Relaxed structures from a DFT study of these cases:
- an O dangling bond (backed by two Al) with added H near the interface of amorphous Al2O3 on monolayer MoS2
- an O dangling bond (backed by two Al) near the interface of amorphous Al2O3 on monolayer MoS2

They can include metastable forms and reference structures, such as a clean host or a free molecule. Learned potentials proposed many of the starting structures, and made any amorphous part.

A periodic cell (Al60H8Mo16O94S32), relaxed in r2SCAN+rVV10:
210
Lattice="12.6898 0 0 0 10.9897 0 0 0 19.6064" pbc="T T T"
S 3.603 1.657 1.525
S 6.772 1.655 1.524
S 9.943 1.654 1.53
S 5.183 4.397 1.526
S 8.356 4.401 1.521
S 11.539 4.399 1.521
S 0.432 7.146 1.503
S 3.611 7.137 1.516
S 6.771 7.146 1.529
S 9.935 7.156 1.52
S 2.032 9.889 1.531
S 5.193 9.893 1.524
S 8.356 9.895 1.526
S 11.501 9.896 1.536
S 0.404 1.669 1.598
S 2.005 4.394 1.551
Mo 2.021 0.742 3.085
Mo 5.186 0.738 3.081
Mo 8.354 0.736 3.084
Mo 11.519 0.73 3.101
Mo 0.423 3.504 3.122
Mo 3.601 3.483 3.094
Mo 6.772 3.485 3.085
Mo 9.947 3.495 3.081
Mo 2.018 6.236 3.075
Mo 5.187 6.224 3.087
Mo 8.359 6.23 3.08
Mo 11.533 6.239 3.063
Mo 0.413 8.974 3.064
Mo 3.616 8.964 3.078
Mo 6.777 8.98 3.087
Mo 9.937 8.982 3.093
S 3.604 1.647 4.64
S 6.769 1.653 4.644
S 9.937 1.664 4.638
S 5.188 4.395 4.649
S 8.361 4.4 4.644
S 11.519 4.436 4.633
S 3.602 7.14 4.643
S 6.774 7.146 4.643
S 9.95 7.146 4.634
S 0.427 7.15 4.627
S 2.006 9.87 4.593
S 5.187 9.896 4.642
S 11.533 9.885 4.647
S 0.427 1.652 4.661
S 2.022 4.42 4.659
S 8.356 9.898 4.653
H 2.071 10.637 6.551
H 8.357 6.99 6.766
H 9.146 2.04 7.074
O 2.259 2.647 7.347
O 11.378 3.533 7.33
O 2.345 10.894 7.445
H 3.706 2.175 7.488
O 10.566 9.157 7.637
O 11.669 6.592 7.698
O 8.539 6.905 7.714
O 12.387 0.646 7.812
O 4.701 2.037 7.782
O 9.515 1.659 7.876
O 0.762 8.904 7.855
O 6.703 4.551 8.016
O 3.915 4.809 8.084
Al 12.027 4.898 8.121
O 1.097 5.354 8.05
Al 1.394 1.342 8.156
Al 11.34 2.062 8.224
Al 10.251 7.569 8.189
Al 12.01 9.896 8.203
Al 0.776 7.149 8.293
O 2.748 7.585 8.301
Al 5.293 3.656 8.425
Al 2.255 4.061 8.375
O 4.608 9.882 8.421
Al 2.506 9.375 8.462
Al 7.159 6.083 8.609
O 5.642 7.128 8.588
Al 5.201 0.564 8.716
Al 3.973 6.433 8.762
O 6.835 1.138 9.071
O 0.392 2.728 9.231
Al 8.583 1.427 9.389
Al 5.556 8.716 9.38
O 2.358 1.119 9.645
O 11.571 4.854 9.855
O 10.113 7.251 9.898
O 10.828 1.935 9.973
O 0.256 7.327 10.004
O 12.015 9.908 9.993
O 2.603 3.777 10.104
O 9.354 0.032 10.151
O 5.246 3.386 10.188
O 2.178 9.662 10.229
O 7.614 6.203 10.317
O 6.903 9.366 10.251
O 4.87 0.56 10.495
O 3.699 6.172 10.514
Al 1.588 2.399 10.612
O 8.017 2.576 10.643
Al 11.766 3.294 10.677
Al 11.216 0.289 10.813
Al 11.54 6.427 10.75
Al 3.121 0.171 10.945
Al 6.215 1.935 10.872
O 4.669 8.567 10.895
Al 0.582 8.873 10.901
Al 3.965 4.457 11.094
Al 8.245 10.115 11.104
Al 8.944 7.167 11.321
O 0.159 0.899 11.397
Al 3.428 7.565 11.636
O 0.487 3.247 11.834
Al 6.837 5.63 11.787
Al 5.635 9.955 11.757
O 9.174 8.849 11.866
O 7.055 0.199 11.995
O 10.554 3.561 12.037
O 2.614 1.688 12.124
Al 8.842 3.141 12.067
O 10.248 6.255 12.105
O 1.773 7.954 12.14
O 12.577 5.72 12.248
O 5.314 4.972 12.268
O 12.063 8.442 12.315
O 3.916 10.368 12.414
O 10.627 10.851 12.502
O 5.866 2.297 12.629
O 2.868 4.396 12.623
O 7.707 4.333 12.684
O 7.74 6.816 12.742
Al 0.759 1.554 12.902
Al 10.567 9.136 13.043
Al 1.003 4.445 13.087
Al 10.949 4.966 13.097
Al 0.472 7.189 13.13
O 8.822 1.826 13.211
O 6.215 9.038 13.197
O 4.022 7.138 13.316
Al 7.085 1.266 13.628
Al 3.212 2.718 13.606
Al 10.323 1.074 13.713
Al 6.085 3.837 13.688
O 1.426 0.052 13.796
Al 3.161 10.834 13.874
Al 3.388 5.607 14.015
O 12.009 1.566 14.085
O 1.484 2.873 14.132
Al 8.111 5.753 14.11
O 1.564 5.891 14.143
Al 4.923 8.397 14.177
O 12.186 4.366 14.308
O 9.642 4.83 14.316
O 4.333 3.907 14.478
O 9.474 8.665 14.482
O 3.756 1.309 14.655
O 12.107 7.171 14.663
O 6.874 2.639 14.827
O 6.555 5.275 14.806
Al 7.502 9.156 14.77
O 6.961 10.921 14.81
O 3.666 9.501 14.933
O 11.72 9.77 14.903
Al 0.264 10.975 15.098
O 9.787 0.453 15.223
Al 12.603 2.852 15.384
O 6.04 8.257 15.512
Al 0.068 5.664 15.663
O 8.465 6.595 15.726
O 3.653 5.892 15.814
Al 10.13 7.154 15.77
Al 9.921 4.37 16.039
Al 12.551 8.396 15.987
Al 10.045 9.822 16.034
O 10.814 2.842 16.229
O 1.151 9.655 16.218
O 0.514 1.315 16.261
Al 4.429 4.354 16.25
Al 4.096 1.455 16.409
O 11.018 5.698 16.402
O 8.261 9.643 16.442
O 0.688 4.136 16.479
Al 2.891 9.543 16.514
Al 7.034 2.775 16.593
Al 7.102 5.532 16.599
O 0.98 7.025 16.619
Al 7.082 0.041 16.655
Al 9.865 1.42 16.689
O 3.365 3.03 16.814
O 8.347 4.154 16.783
O 10.912 8.372 16.776
O 5.749 1.336 16.889
O 8.175 1.462 17.149
O 5.917 4.11 17.053
Al 2.652 6.635 17.117
O 3.026 0.217 17.203
Al 5.584 8.097 17.204
O 3.651 8.161 17.332
O 10.593 0.023 17.486
Al 1.981 3.836 17.62
Al 1.372 0.796 17.683
O 6.334 6.668 17.69
O 5.962 9.809 17.701
H 11.359 10.886 18.075
O 2.639 5.303 18.206
H 5.446 10.25 18.385
O 1.537 2.373 18.558
O 0.366 10.848 18.722
H 0.539 9.941 18.975
H 1.034 2.374 19.395
